Q: What does r2SCAN+rVV10 give for K3MoO5 (I4/m, #87)?
A: The volume is 19 Å³/atom.